Formula  System  Method  Remark  Thermodynamic threshold energy at 0 K [eV]
gas-phase DEA channel RhI(CO)$_{3}$ + e⁻ → RhI(CO)$_{2}$⁻ + CO  -  B2GP-PLYP-D3(BJ)//ωB97X-D3(BJ)  not checked against measurements  -1.02
gas-phase ion-pair formation e⁻ + HfF2(NMe2) → HfF(NMe2)⁺ + F⁻ + e⁻  -  r²SCAN-D4//ωB97X-D3(BJ)  not checked against measurements  10.02
gas-phase ion-pair formation e⁻ + Si(vinyl)Cl3 → Si(vinyl)Cl2⁺ + Cl⁻ + e⁻  -  r²SCAN-D4//ωB97X-D3(BJ)  not checked against measurements  8.23
electron-induced dipolar dissociation of gaseous HfOCl into O⁻ and HfCl⁺  -  ωB97M-V//ωB97X-D3(BJ)  not checked against measurements; spin-contaminated  12.82
electron-induced dipolar dissociation of gaseous MoOCl(OH) into O⁻ and MoCl(OH)⁺  -  CCSD(T)//ωB97X-D3(BJ)  not checked against measurements; some of this molecule's thresholds have a large triples correction  13.28
electron-induced dipolar dissociation of gaseous Se(CF$_{3}$)Cl into Cl⁻ and Se(CF$_{3}$)⁺  -  ωB97M-V//ωB97X-D3(BJ)  not checked against measurements  8.96
reaction Mo(CO)3(NH3)(g) + e⁻ → Mo(CO)3(g) + NH3⁺(g) + 2e⁻  -  ωB97M-V//ωB97X-D3(BJ)  not checked against measurements  11.36
the gas-phase dissociative electron attachment e⁻ + Mo(O)Me → MoO⁻ + CH3  -  ωB97M-V//ωB97X-D3(BJ)  not checked against measurements; a ground state's spin is unsure  1.70
reaction CHI(g) + e⁻ → CI⁺(g) + H(g) + 2e⁻  -  ωB97M-V//ωB97X-D3(BJ)  a ground state's spin is unsure  12.07
the gas-phase dissociative ionization e⁻ + ScCl3(C2H4) → ScCl2(C2H4)⁺ + Cl + 2 e⁻  -  PBE0-D3(BJ)//ωB97X-D3(BJ)  not checked against measurements  11.57
Mo(CO)2⁻ + C6H6 channel of dissociative attachment to Mo(C6H6)(CO)2 in the gas phase  -  r²SCAN-D4//ωB97X-D3(BJ)  not checked against measurements  1.45
gas-phase ion-pair formation e⁻ + SeMe(vinyl) → Se(vinyl)⁻ + CH3⁺ + e⁻  -  CCSD(T)//ωB97X-D3(BJ)  not checked against measurements  10.33
the gas-phase ion-pair formation e⁻ + BClI2 → BClI⁺ + I⁻ + e⁻  -  PBE0-D3(BJ)//ωB97X-D3(BJ)  not checked against measurements  7.52
the gas-phase ion-pair formation e⁻ + GeCl3(OtBu) → GeCl2(OtBu)⁺ + Cl⁻ + e⁻  -  ωB97M-V//ωB97X-D3(BJ)  not checked against measurements  7.98
the gas-phase dissociative ionization e⁻ + Hf(NMe2)2(OH) → Hf(NMe2)(OH) + NMe2⁺ + 2 e⁻  -  ωB97M-V//ωB97X-D3(BJ)  not checked against measurements; a ground state's spin is unsure; the ion is taken intact, though it has a lower isomer  12.45
the gas-phase dissociative electron attachment e⁻ + Hf(MeCp)(NMe2) → Hf(MeCp) + NMe2⁻  -  PBE0-D3(BJ)//ωB97X-D3(BJ)  not checked against measurements; a ground state's spin is unsure  3.37
gas-phase dissociative electron attachment e⁻ + SnHEt → SnH + C2H5⁻  -  r²SCAN-D4//ωB97X-D3(BJ)  not checked against measurements  2.33
the gas-phase dissociative electron attachment e⁻ + CHBrI2 → CHI2 + Br⁻  -  PBE0-D3(BJ)//ωB97X-D3(BJ)  not checked against measurements  -0.83
the gas-phase dissociative ionization e⁻ + RhF5 → RhF4 + F⁺ + 2 e⁻  -  ωB97M-V//ωB97X-D3(BJ)  not checked against measurements  18.81
the gas-phase dissociative ionization e⁻ + GeH2(OH2) → GeH(OH2) + H⁺ + 2 e⁻  -  ωB97M-V//ωB97X-D3(BJ)  not checked against measurements  16.43
gas-phase ion-pair formation e⁻ + AlMe2(NCO) → AlMe(NCO)⁺ + CH3⁻ + e⁻  -  r²SCAN-D4//ωB97X-D3(BJ)  not checked against measurements  10.38
electron-impact dissociative attachment of HfCl$_{4}$ gas forming HfCl$_{3}$ and Cl⁻  -  ωB97M-V//ωB97X-D3(BJ)  not checked against measurements  1.64
gas-phase dissociative electron attachment e⁻ + c-C4H2F6 → C4H2F5 (SMILES F[C]1CC(F)(F)C1(F)F) + F⁻  parent molecule: 1,1,2,2,3,3-hexafluorocyclobutane  ωB97M-V//ωB97X-D3(BJ)  not checked against measurements  1.74
gas-phase dissociative electron attachment e⁻ + HfCl2(NEtMe) → HfCl(NEtMe)⁻ + Cl  -  r²SCAN-D4//ωB97X-D3(BJ)  not checked against measurements  4.87